{"formula": "Cd2LaSe4Tl", "sg": "P-3m1", "xc": "r2SCAN+rVV10", "density [g/cm³]": 6.08, "energy above competing phases [meV/atom]": 43, "cohesive energy [eV/atom]": 3.65}
{"formula": "Be2N5Na3", "sg": "Aea2", "xc": "r2SCAN", "volume [Å³ per atom]": 11.7}
{"formula": "Na6MgCH4Cl8", "sg": "F-43m", "xc": "r2SCAN", "change of the mean refractive index with pressure [10⁻³ per GPa]": 12.30, "largest stress-optic coefficient [per TPa]": 2.78, "largest acousto-optic figure of merit for longitudinal sound [10⁻¹⁵ s³/kg]": 2.71, "largest Brillouin figure n⁷p²/ρv [10⁻⁹ m² s/kg]": 77.0}
{"formula": "CuSiTh", "sg": "P6_3/mmc", "xc": "PBE", "formation energy [eV per atom]": -0.65}
{"formula": "CuF2KO", "sg": "P4/mmm", "xc": "r2SCAN", "density [g/cm³]": 4.17, "energy above competing phases [meV/atom]": 206, "cohesive energy [eV/atom]": 3.61, "states at Fermi level [per eV per atom]": 0.43}
{"formula": "Ni2Pa", "sg": "Fd-3m", "xc": "r2SCAN", "highest zone-centre line's slope with pressure [cm⁻¹ per GPa]": 3.74, "highest zone-centre line's Grüneisen parameter": 2.18, "highest Raman-active line's slope with pressure [cm⁻¹ per GPa]": 1.36, "least Grüneisen parameter of a zone-centre line above 50 cm⁻¹": 1.90, "bulk modulus under hydrostatic pressure [GPa]": 173, "highest vibration at Γ, without the longitudinal shift [cm⁻¹]": 296}
{"formula": "Cu2KS2", "sg": "I4/mmm", "xc": "r2SCAN", "phonon-limited resistivity at 300 K along the best direction in r2SCAN [μΩ cm]": 36.08, "ratio of the highest to the lowest resistivity by direction in r2SCAN": 5.35, "phonon-limited resistivity at 77 K by Ziman's formula in r2SCAN [μΩ cm]": 7.81, "rise of the phonon-limited resistivity with temperature at 300 K [% per K]": 0.37, "Drude lifetime of the electrons at 300 K in r2SCAN [fs]": 14.9, "plasma energy in r2SCAN [eV]": 2.58}
{"formula": "BrIZr", "sg": "P-6m2", "xc": "r2SCAN+rVV10", "volume [Å³ per atom]": 27.9}
{"formula": "BBe2CuS4", "sg": "Pc", "case": "temperature: 300, bands: hse06, carriers: holes, doping: 19", "xc": "strained cells' stresses (r2SCAN)", "longitudinal modulus, as AMSET was given it [GPa]": 198}
{"formula": "AsBr2GaH2", "sg": "C222_1", "xc": "r2SCAN", "density [g/cm³]": 3.30, "energy above competing phases [meV/atom]": 16, "cohesive energy [eV/atom]": 2.63}
{"formula": "H4NaSc", "sg": "P4/mmm", "xc": "HSE06", "calculated band gap [eV]": 0.00}
{"formula": "Li2Si4O9", "sg": "P-1", "xc": "r2SCAN+rVV10", "calculated least direct gap [eV]": 5.95}